Calculations on Y4In2O (#139) with r2SCAN yield a product of resistivity and electron mean free path along the least favourable axis of 93.5 ×10⁻¹⁶ Ω m².
With r2SCAN, we obtain for Hf2CoZn (#123) a product of resistivity and electron mean free path along the least favourable axis of 19.7 ×10⁻¹⁶ Ω m².
Calculations on Mn3Rh (#71) with r2SCAN yield a product of resistivity and electron mean free path along the least favourable axis of 33.0 ×10⁻¹⁶ Ω m².
With r2SCAN, we obtain for Ta3Nb2W4 (#12) a product of resistivity and electron mean free path along the least favourable axis of 10.1 ×10⁻¹⁶ Ω m².
With r2SCAN+rVV10, we obtain for Bi10Se3 (#166) a product of resistivity and electron mean free path along the least favourable axis of 243 ×10⁻¹⁶ Ω m².
With r2SCAN, we obtain for La2CoAuN (#123) a product of resistivity and electron mean free path along the least favourable axis of 22.8 ×10⁻¹⁶ Ω m².
Calculations on Ca4ScZn5 (#123) with r2SCAN yield a product of resistivity and electron mean free path along the least favourable axis of 15.3 ×10⁻¹⁶ Ω m².
With r2SCAN+U, we obtain for BaLa2Mn3O9 (#165) a product of resistivity and electron mean free path along the least favourable axis of 76.1 ×10⁻¹⁶ Ω m² and a spin polarisation of the current of 100 %.